{"compound": "hydroxylated monoclinic HfO2(-111), with 2.3 terminal OH and 2.3 bridging OH per nm²", "system": "C atom (bonded to 3 H and O) of intact adsorbed Hf(MeCp)2Me(OMe), coverage 0.76 per nm²", "method": "PBEsol ΔSCF on r²SCAN+rVV10 geometries", "remark": "not checked against measurements", "core-level C 1s binding-energy shift (relative to C bonded to 3 H and O in gaseous Hf(MeCp)2Me(OMe)) [eV]": -0.67}
{"compound": "amorphous Al2O3 with 7.2 OH per nm²", "system": "C atom (bonded to 2 H and 2 C; one of 2 alike) of intact adsorbed trimethyl(pyrrolidino)silane, coverage 0.90 per nm²", "method": "PBEsol ΔSCF on r²SCAN+rVV10 geometries", "remark": "not checked against measurements; one small patch, and a learned potential made the glass; the surface is metastable, as it has a lower form; a bond of the surface opens", "core-level C 1s binding-energy shift (relative to C bonded to 2 H and 2 C in gaseous SiMe3(NC4H8)) [eV]": 0.13}
{"compound": "Ru(0001), with a quarter layer of O in hcp hollows (2×2)", "system": "C atom (bonded to 3 H and C; 2.4 Å above the adsorbate-free surface's top heavy atom) of intact adsorbed Si(OEt)4, coverage 0.99 per nm²", "method": "r²SCAN ΔSCF on r²SCAN+rVV10 geometries", "remark": "not checked against measurements; the hole is probably overscreened in this small cell", "core-level C 1s binding-energy shift (relative to C bonded to 3 H and C in gaseous Si(OEt)4, after adding the adsorbate-free surface's work function) [eV]": -0.37, "final-state (screening) part of the C 1s shift (relative to C bonded to 3 H and C in gaseous Si(OEt)4, after adding the adsorbate-free surface's work function) [eV]": -1.67}
{"compound": "amorphous SiO2 with 4.1 Si-CH3 groups/nm²", "system": "C atom (in a molecule with no bond to the surface; bonded to 3 H and O; one of 3 alike) of intact adsorbed Si(nPr)(OMe)3, at a coverage of 0.69/nm²", "method": "PBEsol ΔSCF on r²SCAN+rVV10 geometries", "remark": "not checked against measurements; one small patch, and a learned potential made the glass", "core-level C 1s binding-energy shift (relative to C bonded to 3 H and O in gaseous Si(nPr)(OMe)3) [eV]": -0.71}
{"compound": "TiSi2(001) (Strukturbericht C54, clean surface)", "system": "C atom (in C6H7; bonded to 3 H and C) of reacted Pt(MeCp)Me3 (split into C3H9Pt (on Si and Ti) and C6H7 (on Ti)), at a coverage of 0.64/nm²", "method": "PBEsol ΔSCF on r²SCAN+rVV10 geometries", "remark": "not checked against measurements; the thin slab distorts; the surface is metastable, as it has a lower form; other products may be lower", "core-level C 1s binding-energy shift (relative to C bonded to 3 H and C in gaseous Pt(MeCp)Me3, after adding the adsorbate-free surface's work function) [eV]": -1.76}
{"compound": "4H-SiC", "system": "defect pair of a substitutional P impurity at the Si site and a H interstitial (P_Si–H_i), 4H polytype, charge 0, on the Si site with 4 C at 1.89 to 1.90 Å, atom: C with 3 Si at 1.90 to 1.91 Å and 1 P at 1.98 Å, 2.0 Å from the defect", "method": "r²SCAN ΔSCF", "remark": "such values missed their lab check", "C 1s binding energy shift with respect to the corresponding site in the pristine bulk [eV]": 0.16, "C 1s core-level binding energy shift relative to the average over C sites in the perfect crystal [eV]": 0.19, "initial-state contribution to the C 1s core-level shift relative to the same site in the perfect crystal [eV]": 0.35, "final-state relaxation contribution to the C 1s BE shift from the perfect-lattice value at the same site [eV]": -0.19}
{"compound": "bare Ir(111)", "system": "C atom (bonded to F, and to 3 Ir of the surface) of intact adsorbed CF, coverage 0.98 per nm²", "method": "r²SCAN ΔSCF on r²SCAN+rVV10 geometries", "remark": "not checked against measurements", "C 1s CLS relative to C coordinated to 4 H in an isolated CH4 molecule, with the pre-adsorption surface work function added [eV]": 0.38, "initial-state C 1s binding energy shift (vs. C bound to 4 H in gaseous CH4, work function of the adsorbate-free surface added) [eV]": 5.29, "C 1s binding-energy shift due to final-state effects, relative to carbon bonded to 4 hydrogen atoms in gaseous CH4, after adding the work function of the surface without adsorbates [eV]": -4.91}
{"compound": "clean W(110) surface", "system": "C atom (in C2H6N; bonded to 3 H and N; one of 2 alike) of the adsorbed product of the step SiMe3(NMe2) → SiMe3* + NMe2*, at a coverage of 0.88/nm²", "method": "RPBE ΔSCF on r²SCAN+rVV10 geometries", "remark": "not checked against measurements; the product may have lower forms", "C 1s core-level shift vs. C bound to 3 H and N in gas-phase DMATMS after adding the work function of the adsorbate-free surface [eV]": -1.11}
{"compound": "clean NiSi(010) surface (indexed in Pnma with b as the shortest axis)", "system": "C atom (in C8H13Pt; bonded to 3 C and Pt) of reacted Pt(MeCp)Me3 (split into C8H13Pt (on Si) and CH3 (on Si)), at a coverage of 0.89/nm²", "method": "r²SCAN ΔSCF on r²SCAN+rVV10 geometries", "remark": "not checked against measurements; the thin slab distorts; the surface is metastable, as it has a lower form; other products may be lower; a charge-transfer final state, so the main line may lie higher", "core-level C 1s binding-energy shift (relative to C bonded to 3 C and Pt in gaseous Pt(MeCp)Me3, after adding the adsorbate-free surface's work function) [eV]": -0.70, "final-state (screening) part of the C 1s shift (relative to C bonded to 3 C and Pt in gaseous Pt(MeCp)Me3, after adding the adsorbate-free surface's work function) [eV]": -1.79}
{"compound": "AlN(10-10) (clean surface)", "system": "C atom (in C2H6N; bonded to 3 H and N; C-N 1.44 Å) of the adsorbed product of the step Hf(NMe2)4 → Hf(NMe2)3* + NMe2*, at a coverage of 1.08/nm²", "method": "r²SCAN ΔSCF on r²SCAN+rVV10 geometries", "remark": "not checked against measurements; the product may have lower forms", "C 1s binding energy shift relative to C bonded to 3 H and one N in gas-phase TDMAH [eV]": -0.53, "C 1s core-level shift in the initial-state approximation, referenced to C bonded to 3 H and N in gas-phase Hf[N(CH3)2]4 [eV]": 0.92, "ΔBE_final-state(C 1s) vs. C bonded to 3 H and N in Hf(NMe2)4(g) [eV]": -1.45}
{"compound": "TiN(100) (clean surface)", "system": "C atom (bonded to 2 H, C and I) of intact adsorbed EtI, at a coverage of 0.86/nm²", "method": "RPBE ΔSCF on r²SCAN+rVV10 geometries", "remark": "not checked against measurements", "core-level C 1s binding-energy shift (relative to C bonded to 2 H, C and I in gaseous EtI, after adding the adsorbate-free surface's work function) [eV]": -3.80}
{"compound": "Si(100)-(2×1) with two H atoms per dimer, one at each end", "system": "C atom (in C5H9O2; bonded to H and 2 C) of reacted acetylacetone (enol) (turned into C5H9O2 (with H from the slab, on Si)), at a coverage of 0.85/nm²", "method": "r²SCAN ΔSCF on r²SCAN+rVV10 geometries", "remark": "not checked against measurements; other products may be lower", "C 1s BE shift (ref. C bound to H and 2 C in Hacac vapor) [eV]": -1.81, "initial-state part of the C 1s shift (relative to C bonded to H and 2 C in gaseous Hacac) [eV]": -0.26, "final-state (screening) part of the C 1s shift (relative to C bonded to H and 2 C in gaseous Hacac) [eV]": -1.55}
{"compound": "β-Si3N4 (0001) facet functionalized with NH2 at 6.0/nm² and NH at 6.0/nm²", "system": "C atom (in C9H17HfN2; bonded to H, 2 C and Hf; one of 5 alike) of the adsorbed product of the step N-H* + HfCp(NMe2)3 → N-Hf(C5H5)(NMe2)2* + HNMe2, at a coverage of 0.67/nm²", "method": "PBEsol ΔSCF on r²SCAN+rVV10 geometries", "remark": "not checked against measurements; the product may have lower forms", "C 1s ΔBE relative to C bound to H, 2 C and Hf in gaseous CpHf[N(CH3)2]3 [eV]": -0.93}
{"compound": "bare Cu(111)", "system": "C atom (bonded to H and 2 C; one of 3 alike) of intact adsorbed benzaldehyde, coverage 1.14 per nm²", "method": "RPBE ΔSCF on r²SCAN+rVV10 geometries", "remark": "not checked against measurements", "core-level C 1s binding-energy shift (relative to C bonded to H and 2 C in gaseous benzaldehyde, 1.39 and 1.39 Å from its heavy neighbours, after adding the adsorbate-free surface's work function) [eV]": -1.79}
{"compound": "RuAl(110) (clean surface)", "system": "C atom (bonded to 3 H and Ga, and to Ru of the surface; one of 2 alike) of intact adsorbed GaMe3, at a coverage of 1.00/nm²", "method": "r²SCAN ΔSCF on r²SCAN+rVV10 geometries", "remark": "not checked against measurements; at best metastable, as a reacted form is lower", "EB(C 1s) + Φ(adsorbate-free surface) − EB(C 1s, C bonded to 3 H and Ga in gas-phase GaMe3) [eV]": -1.52, "initial-state part of the C 1s shift (relative to C bonded to 3 H and Ga in gaseous GaMe3, after adding the adsorbate-free surface's work function) [eV]": 1.14, "final-state (screening) part of the C 1s shift (relative to C bonded to 3 H and Ga in gaseous GaMe3, after adding the adsorbate-free surface's work function) [eV]": -2.66}
{"compound": "OH-terminated m-ZrO2(-111) (4.5 bridging OH nm⁻²)", "system": "C atom (bonded to H and 2 C; one of 3 alike) of intact adsorbed pyridine, at a coverage of 0.75/nm²", "method": "PBEsol ΔSCF on r²SCAN+rVV10 geometries", "remark": "not checked against measurements", "core-level C 1s binding-energy shift (relative to C bonded to H and 2 C in gaseous pyridine, 1.39 and 1.39 Å from its heavy neighbours) [eV]": -0.41}